Simulation summary

r2SCAN meta-GGA gives an In atom (bonded to 5 O; 3.67 Å from the defect) at an O vacancy holding two H (charge +2; as one H on metal and a hydroxyl; the missing O was bonded to 2 In and 2 Zn; nearest metals Zn at 1.9 Å, In at 2.2 Å, In at 2.2 Å, Zn at 2.6 Å and Zn at 3.5 Å) in amorphous In-Ga-Zn oxide (In:Ga:Zn = 2:1:1) (remark: such values missed their lab check, which had only other elements; a learned potential made the glass) an indium-115 quadrupolar coupling C_Q of 183 MHz and an asymmetry η_Q of the quadrupole coupling tensor of 0.51. optB86b-vdW gives R-stacked bilayer WS₂ halfway between the AbA BcB and AbA CaC stackings (under a normal load of 0.5 GPa, stacking sequence read from the bottom, uppercase = anion) (remark: not checked against measurements; sensitive to the choice of valence shells) a generalized stacking fault energy (enthalpy) relative to AbA BcB of 17.53 meV per unit cell and an interlayer distance between facing atomic planes of 3.115 Å. harmonic transition-state theory on r2SCAN+rVV10//rev-vdW-DF2 predicts that the surface reaction AlCl3F* → AlCl3* + F* on the Al-terminated γ-TiAl(110) surface (remark: the same calculation in rev-vdW-DF2 missed its lab check on barriers; the slab's lower magnetic state isn't used) has a log10 of the forward rate constant in s⁻¹ at 200 °C of 9.0, a log10 of the forward rate constant in s⁻¹ at 300 °C of 9.7, a log10 of the forward rate constant in s⁻¹ at 400 °C of 10.2 and a log10 of the reverse rate constant in s⁻¹ at 300 °C, per site at unit coverages of 10.0. rev-vdW-DF2 predicts that the reaction MoO2(acac)2(g) + 2 SiH4(g) → Mo(s) + 2 Hacac(g) + 2 SiO(g) + 3 H2(g) (Hacac: acetylacetone (enol), acac: acetylacetonate) (remark: this method missed its lab check, putting depositions too far uphill) has a reaction energy without zero-point or thermal corrections of 2.94 eV, a Gibbs reaction energy at 200 °C, all gases at 1 bar each of 0.15 eV, a Gibbs reaction energy at 300 °C, all gases at 1 bar each of -0.41 eV and a Gibbs reaction energy at 400 °C, all gases at 1 bar each of -0.97 eV.